When the aqueous oxidation of the Si-Si bond of SiH2-SiH2 in the ring SiH2(SiH2)4 (a cluster model of amorphous silicon) by peracetic acid (3 additional explicit water molecules, 1 M etchant, stepwise oxidation) is calculated with PBE0-D3(BJ)/SMD//B3LYP-D4 (remark: this method missed its lab check), the largest free energy barrier at 25 °C measured from the reactants or any preceding minimum is 99.2 kJ/mol and the decadic logarithm of the Eyring–Polanyi rate per bond in s⁻¹ at 25 °C with etchant at 1 mol dm⁻³ is -4.6.

We ran ωB97M-V/C-PCM//B3LYP-D4 on the HF2⁻-induced splitting of the Si–N bond of the water-solvated silicon nitride cluster SiF3-N(SiH3)2 (2 added explicit waters, c(etchant) = 1 mol/L, associative path instead of the lowest path located) (remark: this method missed its lab check; ωB97M-V's Si-N barriers are far below those from measured etch rates) and found that its largest free energy barrier at 25 °C measured from the reactants or any preceding minimum is 44.4 kJ/mol.

When aqueous Ge-O scission with HF as the etching species (Ge(OH)3-OGe(OH)3 cluster for GeO2) (6 extra explicit H2O, [etchant] = 1 M, associative pathway) is calculated with ωB97M-V/C-PCM//B3LYP-D4 (remark: this method missed its lab check), the largest free energy barrier at 25 °C measured from the reactants or any preceding minimum is 22.5 kJ/mol and the decadic logarithm of the Eyring–Polanyi rate per bond in s⁻¹ at 25 °C with etchant at 1 mol dm⁻³ is 8.9.

When aqueous Ge-O scission with H3PO4 as the etching species (Ge(OH)3-OGe(OH)3 cluster for GeO2) (4 extra explicit H2O, [etchant] = 1 M, associative pathway) is calculated with ωB97M-V/SMD//B3LYP-D4 (remark: this method missed its lab check), the largest free energy barrier at 25 °C measured from the reactants or any preceding minimum is 34.2 kJ/mol, the decadic logarithm of the Eyring–Polanyi rate per bond in s⁻¹ at 25 °C with etchant at 1 mol dm⁻³ is 6.8 and the per-bond log_10(k_TST/L mol⁻¹ s⁻¹) at 25 °C in the dilute limit is 6.8.

We ran ωB97M-V/C-PCM//B3LYP-D4 on acidic Si–O hydrolysis (cluster: Si(OSiH3)F2-OSiH3, model for: SiO2, etchant: aq. H3O⁺) (2 extra explicit H2O, [etchant] = 1 M, associative pathway) (remark: this method missed its lab check; a lower path may exist; probably too high, as the hydronium must stay beside the bond) and found that its largest free energy barrier at 25 °C measured from the reactants or any preceding minimum is 90.3 kJ/mol and its decadic logarithm of the Eyring–Polanyi rate per bond in s⁻¹ at 25 °C with etchant at 1 mol dm⁻³ is -3.0.

When the aqueous oxidation of the Si-Si bond of SiH(SiH3)2-SiH3 (a cluster model of silicon) by H2O2 (2 further explicit waters, etchant at 1 mol/L, an alternative to the lowest path found, one-step oxidation) is calculated with r2SCAN-D4/SMD//B3LYP-D4 (remark: this method missed its lab check), the largest free energy barrier at 25 °C measured from the reactants or any preceding minimum is 92.4 kJ/mol.

We ran r2SCAN-D4/SMD//B3LYP-D4 on the aqueous oxidation of the Si-H bond of Si-H on the dimer of a nine-atom cage cut from Si(100) and capped with H (a cluster model of silicon) by H2SO5 (3 additional explicit water molecules, 1 M preassociated etchant, single-step oxidation) (remark: this method missed its lab check; B3LYP-D4 and ωB97M-V disagree, so the saddle may be misplaced) and found that its largest free energy barrier at 25 °C measured from the reactants or any preceding minimum is 68.0 kJ/mol and its base-10 logarithm of the per-bond Eyring rate in s⁻¹ at 25 °C and a pre-associated etchant concentration of 1 mol L⁻¹ is 0.9.

We ran ωB97M-V/SMD//B3LYP-D4 on the aqueous cleavage of the Ge-Ge bond of Ge(GeH3)(OH)2-GeH3 (a cluster model of germanium) by F⁻ (1 further explicit water, etchant at 1 mol/L, associative path) (remark: this method missed its lab check; with so few waters the barrier may be far off; ωB97M-V's barriers for Ge and SiGe are far above those from measured etch rates) and found that its largest free energy barrier at 25 °C measured from the reactants or any preceding minimum is 81.2 kJ/mol, its decadic logarithm of the Eyring–Polanyi rate per bond in s⁻¹ at 25 °C with etchant at 1 mol dm⁻³ is -1.4 and its per-bond log_10(k_TST/L mol⁻¹ s⁻¹) at 25 °C in the dilute limit is -1.2.